We ran hybrid DFT (HSE06) on Nb1 Pt1 Rh1 Ru1 (Pmmm) (with the lattice vectors of MoRuRhPt) and found that its density of states within about 0.2 eV of the Fermi energy is 0.310 states/eV per atom and its average Fermi velocity is 7.291 10⁵ m/s.
We ran r²SCAN+SOC on La3ZnIn2 (P4/mmm) (+2.25% biaxial strain in the (001) plane) and found that its density of states within about 0.2 eV of the Fermi energy is 0.840 states/eV per atom, its strain energy per atom is 5.196 meV/atom and its average in-plane stress (tensile positive) is 1.223 GPa.
When Mn2As (P4/nmm) (+3% uniaxial strain along [100]) is calculated with DFT (PBEsol), the density of states within about 0.2 eV of the Fermi energy is 0.597 states/eV per atom, the spin polarization around the Fermi energy is -26.82 %, the maximum local spin moment is 2.891 μB, the strain energy per atom is 2.141 meV/atom and the axial stress under uniaxial loading (tensile positive) is 1.831 GPa. When unstrained Mn2As (tetragonal, P4/nmm) is measured, the ordered moment is 3.5 μB (for Mn, 290 K, Mn II site).
When SrAuSn (P63/mmc) (on the lattice of BaAuSn) is calculated with OFR2, the density of states within about 0.2 eV of the Fermi energy is 0.811 states/eV per atom.
We ran hybrid DFT (HSE06) on Nb2GaAl3 (R-3m) and found that its density of states within about 0.2 eV of the Fermi energy is 0.489 states/eV per atom.
We ran hybrid DFT (HSE06) on LuAl2Si2 (P-3m1) and found that its density of states within about 0.2 eV of the Fermi energy is 0.256 states/eV per atom.
When Mg4 Sn1 Zn1 (P4/mmm) is calculated with rMS-RPBEl, the density of states within about 0.2 eV of the Fermi energy is 0.343 states/eV per atom.
We ran HISS+SOC on Au2 Ba1 Si2 (I4/mmm) and found that its density of states within about 0.2 eV of the Fermi energy is 0.302 states/eV per atom, its Hill shear modulus is 46.38 GPa, its Hill-averaged Young's modulus is 119.2 GPa, its c11 is 133.5 GPa, its c12 is 63.79 GPa and its c13 is 70.95 GPa.
We ran DFT (PBEsol) on As3 B1 N4 (P-43m) (with the lattice vectors of In3BN4) and found that its density of states within about 0.2 eV of the Fermi energy is 0.573 states/eV per atom.
When Mg1 Rh2 Y2 (Immm) (under 1.5 GPa pressure) is calculated with optPBE-vdW, the density of states within about 0.2 eV of the Fermi energy is 0.536 states/eV per atom.
When Au1 Pt2 (I4/mmm) (with the lattice vectors of Pt2Pd) is calculated with DFT (PBEsol), the density of states within about 0.2 eV of the Fermi energy is 1.174 states/eV per atom, the average Fermi velocity is 3.958 10⁵ m/s, the free-carrier plasma energy averaged over all directions is 6.844 eV, the unscreened plasma energy in the basal plane is 7.041 eV, the bare c-axis plasma frequency ω_p,c is 6.433 eV and the orientationally averaged ρλ figure of merit is 5.800 10⁻¹⁶ Ω m².
When Hf1 Rh1 (Cmcm) is calculated with DFT (r2SCAN), the density of states within about 0.2 eV of the Fermi energy is 0.552 states/eV per atom, the average Fermi velocity is 4.466 10⁵ m/s, the free-carrier plasma energy averaged over all directions is 4.311 eV and the orientationally averaged ρλ figure of merit is 13.49 10⁻¹⁶ Ω m².
We ran hybrid DFT (HSE06) on As1 Ga2 In3 N4 (R3m) (+0.75% uniaxial deformation along [0001]) and found that its density of states within about 0.2 eV of the Fermi energy is 0.051 states/eV per atom, its strain energy per atom is 0.497 meV/atom and its axial stress under uniaxial loading (tensile positive) is 1.486 GPa.
We ran OFR2 on Ni1 P1 Rh1 (P-62m) and found that its density of states within about 0.2 eV of the Fermi energy is 0.467 states/eV per atom.
When Al1 Ba1 Ga2 Zn2 (P-3m1) (with the lattice vectors of BaMgZn2Ga2) is calculated with DFT (PBEsol), the density of states within about 0.2 eV of the Fermi energy is 0.470 states/eV per atom, the free-carrier plasma energy averaged over all directions is 5.671 eV, the unscreened plasma energy in the basal plane is 6.461 eV, the bare c-axis plasma frequency ω_p,c is 3.605 eV, the orientationally averaged ρλ figure of merit is 13.06 10⁻¹⁶ Ω m² and the (ρλ)_ab is 10.56 10⁻¹⁶ Ω m².
We ran DFT (r2SCAN) on AuPd (Pmmn) (on the lattice of AuCu) and found that its density of states within about 0.2 eV of the Fermi energy is 0.709 states/eV per atom and its average Fermi velocity is 4.271 10⁵ m/s.
When Na2HgF5 (P4/mmm) is calculated with DFT (PBEsol), the density of states within about 0.2 eV of the Fermi energy is 0.566 states/eV per atom.
We ran rVV10 on Pt2 S1 Se1 Te2 (R3m) and found that its density of states within about 0.2 eV of the Fermi energy is 0.631 states/eV per atom.
When Ag (+1.5% (111) biaxial strain) is calculated with HSEsol, the density of states within about 0.2 eV of the Fermi energy is 0.236 states/eV per atom and the average Fermi velocity is 16.15 10⁵ m/s.
When Nb1 P1 Sb1 W1 (Imm2) (with the lattice vectors of NbWAsP) is calculated with r²SCAN+D3(BJ)-ATM, the density of states within about 0.2 eV of the Fermi energy is 0.353 states/eV per atom and the average Fermi velocity is 5.426 10⁵ m/s.
When Gd2 N1 (R-3m) is calculated with PBEsol+U, the density of states within about 0.2 eV of the Fermi energy is 0.578 states/eV per atom, the average Fermi velocity is 3.888 10⁵ m/s, the spin polarization around the Fermi energy is -6.20 % and the maximum local spin moment is 7.036 μB.
When C40 TiSi2 is calculated with r²SCAN+rVV10, the density of states within about 0.2 eV of the Fermi energy is 0.379 states/eV per atom.
We ran r²SCAN+SOC on Hf4InGeN2 (P-6m2) and found that its density of states within about 0.2 eV of the Fermi energy is 0.362 states/eV per atom.
When Au1 Cd5 (P-62m) is calculated with MS-B86bl, the density of states within about 0.2 eV of the Fermi energy is 0.202 states/eV per atom.
When Pt2B (P63/mmc) (+1.12% shear strain between [0001] and [11-20]) is calculated with r²SCAN+SOC, the density of states within about 0.2 eV of the Fermi energy is 0.546 states/eV per atom, the strain energy per atom is -0.112 meV/atom and the τ_shear is -0.158 GPa.
When Al1 Cu1 Ni1 Zr1 (F-43m) (+1.5% (001) biaxial strain) is calculated with DFT (LDA), the density of states within about 0.2 eV of the Fermi energy is 0.461 states/eV per atom and the average Fermi velocity is 3.705 10⁵ m/s.
When Ti2 V2 W3 (R-3m) is calculated with DFT (PBEsol), the density of states within about 0.2 eV of the Fermi energy is 1.395 states/eV per atom, the Hill shear modulus is 68.39 GPa, the Hill-averaged Young's modulus is 185.9 GPa, the c11 is 307.2 GPa, the c12 is 170.1 GPa and the c13 is 179.9 GPa.
We ran DFT (r2SCAN) on Ba2 La1 O6 Zr1 (C2/m) and found that its density of states within about 0.2 eV of the Fermi energy is 1.053 states/eV per atom.
When Ga1 Si1 Sr1 Zn2 (I4mm) (+2.4% [100] uniaxial strain, lateral dimensions fixed) is calculated with DFT (r2SCAN), the density of states within about 0.2 eV of the Fermi energy is 0.243 states/eV per atom, the strain energy per atom is 4.067 meV/atom and the axial stress under uniaxial loading (tensile positive) is 2.797 GPa.
We ran DFT (LDA) on Ag5 Ca1 In1 (I-4m2) and found that its density of states within about 0.2 eV of the Fermi energy is 0.363 states/eV per atom.
We ran r²SCAN+rVV10 on Ge1 Sb1 Se3 (R3m) (with the lattice vectors of GeSbTe3) and found that its density of states within about 0.2 eV of the Fermi energy is 0.843 states/eV per atom.
When HfMoCN (Pmn21) is calculated with r²SCAN+D3(BJ), the density of states within about 0.2 eV of the Fermi energy is 0.522 states/eV per atom.